Computed values

We ran DD-r2SCAN on Bi on Si's site next to interstitial N in diamond cubic Si in Fd-3m (net spin 0 μB at charge +2 and 1 μB at charge +1) (remark: other motions may carry the capture; such barriers missed their lab check, and real ones can be far lower) and found that its Marcus capture barrier (electron capture at charge +2) is 1.37 eV. We ran HISS on a V_Zr center in zircon-type ZrSiO4 (net magnetization 1 μB (q = +1), 0 μB (q = 0)) (remark: such barriers missed their lab check, and real ones can be far lower) and found that its Marcus capture barrier (electron capture at charge +1) is 2.43 eV and its Marcus capture barrier (hole capture at charge 0) is 0.00 eV. When B on C's site next to a vacancy of Si in 4H-SiC in P63mc (on the hexagonal site of C and the hexagonal site of Si, net spin 0 μB at charge +1 and 1 μB at charge 0) is calculated with HSE06 (remark: one charge is never the lowest (negative U); the same atoms are lower as another defect; the spin is unsure; it has rearranged away from the named sites; the carrier changes its orbital on the way; such barriers missed their lab check, and real ones can be far lower), the Marcus capture barrier (electron capture at charge +1) is 0.05 eV, the classical capture barrier from the configuration-coordinate curves (hole capture at charge 0) is 2.09 eV and the Marcus capture barrier (hole capture at charge 0) is 1.30 eV. We ran HSE06 on the H_i-O_i complex in monoclinic HfO2 (N↑ − N↓ equivalent to 1 μB at q = +2 and 0 μB at q = +1, higher-lying local minimum at q = +1) (remark: the pair isn't bound at some charges; one vibration describes it poorly; one charge is only metastable; from an extrapolated curve; such barriers missed their lab check, and real ones can be far lower) and found that its Marcus capture barrier (electron capture at charge +2) is 1.77 eV. We ran DD-r2SCAN on the Fe_Ga-V_Ga complex in GaN (net magnetization 5 μB (q = -1), 6 μB (q = -2)) (remark: may be a broken-symmetry spin state; the spin is unsure; such barriers missed their lab check, and real ones can be far lower) and found that its Marcus capture barrier (hole capture at charge -2) is 1.26 eV. When Co on Ti's site in anatase TiO2 in I41/amd (net spin 3 μB at charge +2 and 2 μB at charge +1, in a metastable form at charge +1) is calculated with DD-r2SCAN (remark: the same atoms are lower as another defect; the spin is unsure; the carrier changes its orbital on the way; such barriers missed their lab check, and real ones can be far lower), the Marcus capture barrier (electron capture at charge +2) is 1.50 eV. We ran HSE06 on C on O's site in bixbyite In2O3 in Ia-3 (net spin 1 μB at charge +3 and 0 μB at charge +2) (remark: it has rearranged away from the named sites; a lower state was found; one charge is never the lowest (negative U); the host also self-traps holes; from an extrapolated curve; such barriers missed their lab check, and real ones can be far lower) and found that its Marcus capture barrier (hole capture at charge +2) is 0.09 eV. When a C_O center in hexagonal La2O3 (N↑ − N↓ equivalent to 0 μB at q = +6 and 1 μB at q = +5, higher-lying local minimum at q = +5) is calculated with HSE06 (remark: it has rearranged away from the named sites; one charge is never the lowest (negative U); an unsure charge correction; one vibration describes it poorly; the host also self-traps holes; such barriers missed their lab check, and real ones can be far lower), the Marcus capture barrier (hole capture at charge +5) is 1.15 eV. We ran DD-r2SCAN on the Mg_Al-V_O complex in α-Al2O3 in R-3c, no. 167 (net magnetization 0 μB (q = +1), 1 μB (q = 0)) (remark: such barriers missed their lab check, and real ones can be far lower) and found that its Marcus capture barrier (electron capture at charge +1) is 1.88 eV, its classical capture barrier from the configuration-coordinate curves (hole capture at charge 0) is 1.85 eV and its Marcus capture barrier (hole capture at charge 0) is 1.68 eV. We ran r2SCAN on the P_Si-H_i complex in α-quartz SiO2 in P3221, no. 154 (N↑ − N↓ equivalent to 1 μB at q = +1 and 0 μB at q = 0, higher-lying local minimum at q = +1) (remark: one charge is never the lowest (negative U); other motions may carry the capture; one vibration describes it poorly; from an extrapolated curve; such barriers missed their lab check, and real ones can be far lower) and found that its Marcus capture barrier (electron capture at charge +1) is 0.26 eV. We ran DD-r2SCAN on a C_O center in MgO (N↑ − N↓ equivalent to 1 μB at q = +3 and 2 μB at q = +2, higher-lying local minimum at q = +3) (remark: it has rearranged away from the named sites; one charge is never the lowest (negative U); one vibration describes it poorly; such barriers missed their lab check, and real ones can be far lower) and found that its Marcus capture barrier (electron capture at charge +3) is 1.86 eV, its classical capture barrier from the configuration-coordinate curves (hole capture at charge +2) is 0.01 eV and its Marcus capture barrier (hole capture at charge +2) is 0.00 eV. When a Cd_Zr center in monoclinic ZrO2 in P21/c, no. 14 (net magnetization 0 μB (q = 0), 1 μB (q = -1)) is calculated with HISS (remark: a lower electronic state was found; one charge is never the lowest (negative U); one vibration describes it poorly; the host also self-traps holes; from an extrapolated curve; such barriers missed their lab check, and real ones can be far lower), the Marcus capture barrier (hole capture at charge -1) is 0.20 eV. We ran HSE06 on a N_B center in h-BN (net magnetization 1 μB (q = +1), 0 μB (q = 0)) (remark: other motions may carry the capture; such barriers missed their lab check, and real ones can be far lower) and found that its Marcus capture barrier (electron capture at charge +1) is 1.79 eV. We ran HISS on a V_La center in rhombohedral LaAlO3 in R-3c, no. 167 (net magnetization 5 μB (q = +2), 4 μB (q = +1)) (remark: a real capture probably passes through an excited state; the carrier changes its orbital on the way; from an extrapolated curve; such barriers missed their lab check, and real ones can be far lower) and found that its Marcus capture barrier (hole capture at charge +1) is 0.09 eV. We ran DD-r2SCAN on a H_i center in cubic Sc2O3 in Ia-3, no. 206 (net magnetization 0 μB (q = +1), 1 μB (q = 0)) (remark: one charge is never the lowest (negative U); the carrier changes its orbital on the way; one vibration describes it poorly; other motions may carry the capture; from an extrapolated curve; such barriers missed their lab check, and real ones can be far lower) and found that its Marcus capture barrier (hole capture at charge 0) is 0.08 eV. When Li on Ga's site next to interstitial H in beta-Ga2O3 in C2/m (on the Ga site with 4 O neighbours at a mean 1.84 Å, net spin 2 μB at charge +1 and 1 μB at charge 0) is calculated with DD-r2SCAN (remark: such barriers missed their lab check, and real ones can be far lower), the Marcus capture barrier (electron capture at charge +1) is 0.98 eV. We ran HSE06 on F on S's site in 2H-MoS2 in P63/mmc (net spin 0 μB at charge +1 and 1 μB at charge 0) (remark: the carrier changes its orbital on the way; such barriers missed their lab check, and real ones can be far lower) and found that its Marcus capture barrier (electron capture at charge +1) is 0.13 eV, its classical capture barrier from the configuration-coordinate curves (hole capture at charge 0) is 0.01 eV and its Marcus capture barrier (hole capture at charge 0) is 0.01 eV. When a C_O center in ordered Hf0.5Zr0.5O2 in Pc, no. 7 (initially on an O site coordinated by 2 Hf + 2 Zr (mean bond 2.19 Å), after trapping an electron on an O site with 2 Hf + 2 Zr (mean bond 2.19 Å), magnetic moment 0 μB for q = +4 and 1 μB for q = +3, q = +3 in its metastable geometry) is calculated with r2SCAN (remark: it has rearranged away from the named sites; the carrier changes its orbital on the way; the host also self-traps holes; from an extrapolated curve; such barriers missed their lab check, and real ones can be far lower), the Marcus capture barrier (hole capture at charge +3) is 1.13 eV. We ran r2SCAN on the Al_Ga-V_Zn complex in monoclinic InGaZnO4 in P2/m, no. 10 (cation-ordered cell, M = 1 μB at charge -1, M = 0 μB at charge -2) (remark: one charge is never the lowest (negative U); from an extrapolated curve; such barriers missed their lab check, and real ones can be far lower) and found that its Marcus capture barrier (electron capture at charge -1) is 0.52 eV, its classical capture barrier from the configuration-coordinate curves (hole capture at charge -2) is 0.02 eV and its Marcus capture barrier (hole capture at charge -2) is 0.01 eV. We ran DD-r2SCAN on a N_S center in zincblende ZnS (net magnetization 1 μB (q = +2), 0 μB (q = +1)) (remark: it has rearranged away from the named sites; from an extrapolated curve; such barriers missed their lab check, and real ones can be far lower) and found that its Marcus capture barrier (electron capture at charge +2) is 1.93 eV and its Marcus capture barrier (hole capture at charge +1) is 0.09 eV. We ran DD-r2SCAN on Ti on W's site in 2H-WSe2 in P63/mmc (net spin 0 μB at charge 0 and 1 μB at charge -1) (remark: the spin is unsure; such barriers missed their lab check, and real ones can be far lower) and found that its Marcus capture barrier (hole capture at charge -1) is 1.31 eV. When a Ni_Si center in sinoite (Si2N2O) (net magnetization 3 μB (q = -1), 2 μB (q = -2)) is calculated with r2SCAN (remark: such barriers missed their lab check, and real ones can be far lower), the Marcus capture barrier (electron capture at charge -1) is 1.00 eV and the Marcus capture barrier (hole capture at charge -2) is 1.61 eV. When the Bi_Ge-S_Ge complex in Ge (net magnetization 1 μB (q = 0), 0 μB (q = -1)) is calculated with HISS (remark: it has rearranged away from the named sites; one charge is never the lowest (negative U); from an extrapolated curve; such barriers missed their lab check, and real ones can be far lower), the Marcus capture barrier (electron capture at charge 0) is 0.03 eV and the Marcus capture barrier (hole capture at charge -1) is 0.25 eV. We ran DD-r2SCAN on a Sb_Ga center in GaP (net magnetization 1 μB (q = +1), 0 μB (q = 0)) (remark: other motions may carry the capture; such barriers missed their lab check, and real ones can be far lower) and found that its Marcus capture barrier (electron capture at charge +1) is 0.44 eV. When Ti on W's site in 2H-WS2 in P63/mmc (net spin 0 μB at charge 0 and 1 μB at charge -1) is calculated with HSE06 (remark: such barriers missed their lab check, and real ones can be far lower), the Marcus capture barrier (hole capture at charge -1) is 0.55 eV. When Ti on Hf's site in HfSiO4 in I41/amd (net spin 0 μB at charge 0 and 1 μB at charge -1) is calculated with DD-r2SCAN (remark: such barriers missed their lab check, and real ones can be far lower), the Marcus capture barrier (hole capture at charge -1) is 2.50 eV. We ran HSE06 on the Se_As-V_As complex in GaAs (net magnetization 1 μB (q = +1), 0 μB (q = 0)) (remark: one charge is never the lowest (negative U); one vibration describes it poorly; from an extrapolated curve; such barriers missed their lab check, and real ones can be far lower) and found that its Marcus capture barrier (hole capture at charge 0) is 0.00 eV. When a Hf_Al center in AlN (net magnetization 0 μB (q = +1), 1 μB (q = 0)) is calculated with HSE06 (remark: the carrier changes its orbital on the way; such barriers missed their lab check, and real ones can be far lower), the Marcus capture barrier (electron capture at charge +1) is 0.02 eV. When a H_i center in bromellite (BeO) (N↑ − N↓ equivalent to 0 μB at q = +1 and 1 μB at q = 0, higher-lying local minimum at q = 0) is calculated with HISS (remark: one charge is never the lowest (negative U); the carrier changes its orbital on the way; such barriers missed their lab check, and real ones can be far lower), the Marcus capture barrier (electron capture at charge +1) is 0.01 eV, the classical capture barrier from the configuration-coordinate curves (hole capture at charge 0) is 1.74 eV and the Marcus capture barrier (hole capture at charge 0) is 1.27 eV.